Computed values

compound & case & method & remark & initial-state O 1s core-level binding energy shift relative to the O average in the defect-free film [eV] & initial-state oxygen 1s core-electron binding energy minus that of the same atom without the defect [eV] \\
\hline
reduced-density amorphous InGaZnO$_{4}$ (ρ = 5.24 g cm⁻³) & O atom (bonded to 1 In, 1 Ga and 1 Zn; 3.51 Å from the defect) at interstitial H (charge +1; as a hydroxyl; nearest metals Zn at 2.4 Å, In at 2.6 Å, In at 2.9 Å, In at 3.1 Å and Ga at 3.2 Å) & DFT-r2SCAN & not checked against measurements; a learned potential made the glass; without the cell's charged background, about 0.2 eV higher per unit of positive charge; with the core hole its sign may differ & 0.12 & 0.06 \\